{"compound": "Al2B3N5", "space_group": "Imm2", "system": "+2% biaxial strain in the (001) plane, other dimensions held", "method": "B1WC", "calculated min. direct gap [eV]": 4.427}
{"compound": "Cs2Cd2SSe2", "space_group": "C2/m", "method": "PBEsol", "calculated min. direct gap [eV]": 1.359}
{"compound": "In4GaAs4Sb", "space_group": "I-4m2", "system": "under biaxial strain of -0.75% in the (001) plane", "method": "HSE06", "calculated min. direct gap [eV]": 0.231, "strain energy [meV atom⁻¹]": 0.855, "average of the two in-plane principal stresses (tension taken as positive) [GPa]": -0.643}
{"compound": "Tl2In3P3S3", "space_group": "Pm", "method": "HSE06", "calculated min. direct gap [eV]": 1.190}
{"compound": "K2GeBr4", "space_group": "C2/m", "method": "HSE06", "calculated min. direct gap [eV]": 3.395}
{"compound": "NH4I", "space_group": "Imm2", "method": "HSE06", "remark": "doubtful: the pseudopotential, basis or grid may have caused an error", "calculated min. direct gap [eV]": 8.057}
{"compound": "AgAlTe2", "space_group": "I-42d", "system": "-1.6% [110] uniaxial strain", "method": "HSE06", "calculated min. direct gap [eV]": 2.078, "experiment": "unstrained AgAlTe2 (chalcopyrite, I-42d): band gap = 2.27 eV (300 K)"}
{"compound": "wurtzite CdSe", "space_group": "P63mc", "system": "+2% biaxial strain in the (10-10) plane", "method": "PBEsol", "calculated min. direct gap [eV]": 0.388, "experiment": "unstrained CdSe (hexagonal, P63mc): band gap = 1.7 eV"}
{"compound": "zinc-blende GaN", "space_group": "F-43m", "system": "at 12 GPa", "method": "HSE06", "calculated min. direct gap [eV]": 3.450, "experiment": "GaN (zincblende, F-43m) at ambient pressure: band gap = 3.3 eV (low temperature)"}
{"compound": "FrRb2TaO4", "space_group": "I-42m", "system": "under biaxial strain of -2% in the (001) plane", "method": "r2SCAN", "calculated min. direct gap [eV]": 3.958}
{"compound": "CaGe3S4", "space_group": "Pm", "system": "+2.4% biaxial strain in the (010) plane, other dimensions held", "method": "GW (G0W0@r2SCAN)", "calculated min. direct gap [eV]": 1.240}
{"compound": "LiZrPtIn", "space_group": "F-43m", "system": "under biaxial strain of +1% in the (001) plane", "method": "vdW-DF3-opt2", "calculated min. direct gap [eV]": 1.480}
{"compound": "Cd2HgS3", "space_group": "P-4m2", "method": "PBEsol+D3(BJ)", "calculated min. direct gap [eV]": 0.350}
{"compound": "PbFCl-type PbFBr", "system": "fixed PbFCl cell", "method": "RS-DDH", "calculated min. direct gap [eV]": 3.888}
{"compound": "MgZnSnO4", "space_group": "Imma", "method": "r2SCAN", "calculated min. direct gap [eV]": 2.819}
{"compound": "NaLi3Be2S4", "space_group": "Cm", "method": "HSE06", "calculated min. direct gap [eV]": 5.135}